Calculated properties

Q: What does transition-state theory on rev-vdW-DF2//r2SCAN+rVV10 give for the reaction O-H* + HfCl4 → O-HfCl3* + HCl at a full inhibitor layer of (dimethylamino)trimethylsilane (bound by SiMe3(NMe2) + H* → SiC3H9* + C2H7N; 2.8 per nm²), less one molecule per cell, on amorphous SiO₂ film surface with an areal OH density of 4.1/nm² (supercell area 1.45 nm², p_gas = 10 Pa) (remark: not checked against measurements; one patch of a glass that a learned potential made; the slab has a lower form; with estimated vibrations)?
A: The Arrhenius activation energy Ea with the adsorbed state as initial state, T = 250 °C is 0.59 eV, the log10 of the forward rate constant from the adsorbed state (s⁻¹) at 250 °C is 7.5, the decadic logarithm of the reverse reaction rate constant, k in s⁻¹, at 250 °C is 10.9, the Arrhenius activation energy for desorption of the gaseous product at 250 °C is 0.31 eV, the 250 °C desorption rate constant of the gaseous product, as log10(k/s⁻¹) is 12.6 and the log10 of the reaction probability at 250 °C is -3.4.

Task: estimate the transition-state theory on optB88-vdW//r2SCAN+rVV10 result for the reaction Ru(tmm)(CO)3 → C7H5O3Ru* + H* (by C-H scission; Ru(tmm)(CO)3 = tricarbonyl(trimethylenemethane)ruthenium) at a full inhibitor layer of butylphosphonic acid (bound by BuPO3H2 → PC4H10O3* + ½ H2; 5.7 per nm²), less one molecule per cell, on bare Ru(0001) slab (supercell area 1.57 nm², p_gas = 10 Pa) (remark: not checked against measurements; from a constrained structure, not a true saddle; the reference layer relaxed to a lower form; the top may be a constrained point on the way into the layer; with estimated vibrations).
Answer: Arrhenius activation energy Ea with the adsorbed state as initial state, T = 250 °C 2.20 eV, log10 of the forward rate constant from the adsorbed state (s⁻¹) at 250 °C -8.7, decadic logarithm of the reverse reaction rate constant, k in s⁻¹, at 250 °C 5.8 and log10 of the reaction probability at 250 °C -21.4

Task: estimate the transition-state theory on HSE06-D3(BJ)//r2SCAN+rVV10 result for the reaction Mo(CO)6 → Mo(CO)5* + CO at a full inhibitor layer of benzenethiol (bound by PhSH + NH2* → C6H5S* + NH3; 3.4 per nm²), less one molecule per cell, on a-Si₃N₄ with 4.3 NH₂/nm² and 4.3 NH/nm² (supercell area 1.16 nm², p_gas = 10 Pa) (remark: not checked against measurements; an unconfirmed saddle; its edge-sharing tetrahedra may be unusually reactive; one patch of a glass that a learned potential made; the slab has a lower form; with estimated vibrations).
Answer: Arrhenius activation energy Ea with the adsorbed state as initial state, T = 250 °C 1.44 eV, log10 of the forward rate constant from the adsorbed state (s⁻¹) at 250 °C -2.1, decadic logarithm of the reverse reaction rate constant, k in s⁻¹, at 250 °C 3.0 and log10 of the reaction probability at 250 °C -14.2

Q: What does transition-state theory on ωB97M-V//r2SCAN+rVV10 give for the reaction O-H* + MoO2Cl2 → O-MoO2Cl* + HCl at a full inhibitor layer of trichloro(propyl)silane (bound by Si(nPr)Cl3 + H* → SiC3H7Cl2* + HCl; 2.7 per nm²) on amorphous Al2O3 with 7.2 OH per nm² (1.11 nm² cell, gas at 10 Pa) (remark: not checked against measurements; from a constrained structure, not a true saddle; one patch of a glass that a learned potential made; the slab has a lower form; with estimated vibrations)?
A: The Arrhenius activation energy Ea with the adsorbed state as initial state, T = 400 °C is 0.91 eV, the log10 of the forward rate constant from the adsorbed state (s⁻¹) at 400 °C is 4.6 and the log10 of the reaction probability at 400 °C is -7.2.